| Crystal | Space group | Case | Theory | Remark | Result | measured |
|---|---|---|---|---|---|---|
| As2 B4 P1 Sb1 | Pmm2 | N replacing P (NP), site fraction 1/8 | DD-RSH-CAM | - | calculated max. energy gap near EF 1.174 eV; calculated energy gap between occupied and unoccupied states 1.174 eV | - |
| YLF (LiYF4) | - | neutral antisite Li on the Y sublattice (LiY), 24 atoms/cell | HSE06 hybrid DFT | doubtful: the cell, or its vacuum, may be too small for this result | calculated max. energy gap near EF 6.521 eV; calculated energy gap between occupied and unoccupied states 2.708 eV | undoped LiYF4 (I41/a): optical gap = 10.7 eV (single crystal, reflection spectra) |
| Al4 N1 P3 | Cm | Sn replacing Al (SnAl) (site 3 of 4), site fraction 1/16 | HSE06 hybrid DFT | - | calculated max. energy gap near EF 1.074 eV; calculated energy gap between occupied and unoccupied states 0.000 eV | - |
| Ag1 Ge1 In1 S4 | I-4 | P replacing S (PS), site fraction 1/20 | HSE06 hybrid DFT | - | calculated max. energy gap near EF 1.574 eV; calculated energy gap between occupied and unoccupied states 1.574 eV; cell spin magnetic moment 1 Bohr magnetons; max. atomic spin moment ms 0.438 Bohr magnetons | - |
| As1 B1 Ga1 P1 | R3m | Sn replacing Ga (SnGa), biaxially strained by -1.2% in the ordered crystal's own (0001) plane, 1 out of 7 | BEEF-vdW | - | calculated max. energy gap near EF 0.202 eV; calculated energy gap between occupied and unoccupied states 0.000 eV | - |
| Br3 Cs1 Sr1 | R-3 | neutral Xe at an interstitial site (Xe_i), 30 atoms/cell | TASK | - | calculated max. energy gap near EF 7.571 eV; calculated energy gap between occupied and unoccupied states 7.571 eV | - |
| H6 La1 O12 P3 | P3 | As replacing P (AsP), site fraction 1/9 | r2SCAN meta-GGA | doubtful: the cell isn't fully relaxed | calculated max. energy gap near EF 5.212 eV; calculated energy gap between occupied and unoccupied states 5.212 eV | - |
| Ga1 In5 P6 | C2 | - | DD-RSH-CAM | - | calculated max. energy gap near EF 1.546 eV; calculated energy gap between occupied and unoccupied states 1.546 eV | - |
| Ag2 S4 Sn1 Zn1 | I-42m | I replacing S (IS), site fraction 1/16 | r2SCAN+D3(BJ)-ATM | - | calculated max. energy gap near EF 0.354 eV; calculated energy gap between occupied and unoccupied states 0.000 eV | - |
| Pd1 S1 Sn1 | P213 | - | SCAN0 | - | calculated max. energy gap near EF 1.184 eV; calculated energy gap between occupied and unoccupied states 1.184 eV | - |
| La2 O6 Pb1 Ti1 | R3 | Cu replacing Pb (CuPb), site fraction 1/4 | HSE06 hybrid DFT | - | calculated max. energy gap near EF 2.339 eV; calculated energy gap between occupied and unoccupied states 1.172 eV; cell spin magnetic moment 1 Bohr magnetons; max. atomic spin moment ms 0.684 Bohr magnetons | - |
| O4 Sc2 Zn1 | R3m | neutral Sc-site vacancy (VSc) (6-fold site), 28 atoms/cell | r2SCAN meta-GGA | - | calculated max. energy gap near EF 3.330 eV; calculated energy gap between occupied and unoccupied states 0.000 eV | - |